DFT results

1. CdFeI<sub>4</sub> (space group I-4): r2SCAN+U+rVV10 valence-band separation E<sub>v1</sub> − E<sub>v2</sub> within the VBM spin channel 0.04 eV
2. Li3CeU2Se6 (space group C2/m): r²SCAN valence-band separation E<sub>v1</sub> − E<sub>v2</sub> within the VBM spin channel 0.01 eV
3. RbAuNpSe<sub>3</sub> (space group Cmcm): r2SCAN+rVV10 valence-band separation E<sub>v1</sub> − E<sub>v2</sub> within the VBM spin channel 0.00 eV
4. Rb<sub>2</sub>ZnMnCl<sub>6</sub> (space group Fm-3m): r2SCAN+U+rVV10 valence-band separation E<sub>v1</sub> − E<sub>v2</sub> within the VBM spin channel 0.54 eV
5. GdYCu<sub>2</sub>O<sub>4</sub> (space group P-3m1): r²SCAN valence-band separation E<sub>v1</sub> − E<sub>v2</sub> within the VBM spin channel 0.00 eV
6. YBiIrO6 (space group P-31c): r²SCAN valence-band separation E<sub>v1</sub> − E<sub>v2</sub> within the VBM spin channel 0.57 eV
7. Rb<sub>2</sub>LiFeCl<sub>6</sub> (space group Fm-3m): r2SCAN+U valence-band separation E<sub>v1</sub> − E<sub>v2</sub> within the VBM spin channel 0.00 eV
8. M'-EuTaO4: r²SCAN valence-band separation E<sub>v1</sub> − E<sub>v2</sub> within the VBM spin channel 0.01 eV
9. KCu<sub>4</sub>MgV<sub>3</sub>O<sub>13</sub> (space group P2<sub>1</sub>/m): r²SCAN valence-band separation E<sub>v1</sub> − E<sub>v2</sub> within the VBM spin channel 0.01 eV
10. CsCrUO6 (space group P21/c): r2SCAN+U valence-band separation E<sub>v1</sub> − E<sub>v2</sub> within the VBM spin channel 0.22 eV
11. Ni<sub>4</sub>TiGeO<sub>8</sub> (space group F-43m): r2SCAN+U valence-band separation E<sub>v1</sub> − E<sub>v2</sub> within the VBM spin channel 0.00 eV
12. Na<sub>2</sub>Mn<sub>3</sub>Cl<sub>8</sub> (space group C2/m): r2SCAN+U valence-band separation E<sub>v1</sub> − E<sub>v2</sub> within the VBM spin channel 0.00 eV
13. F8NaSr2U (space group I4/mmm): r2SCAN+U valence-band separation E<sub>v1</sub> − E<sub>v2</sub> within the VBM spin channel 0.00 eV
14. MnSO<sub>4</sub> (space group Pnma): r2SCAN+U valence-band separation E<sub>v1</sub> − E<sub>v2</sub> within the VBM spin channel 0.09 eV
15. Cu<sub>2</sub>OF<sub>2</sub> (space group Fddd): r²SCAN valence-band separation E<sub>v1</sub> − E<sub>v2</sub> within the VBM spin channel 0.00 eV
16. NiSeO3·2H2O (space group P21/c): r2SCAN+U valence-band separation E<sub>v1</sub> − E<sub>v2</sub> within the VBM spin channel 0.00 eV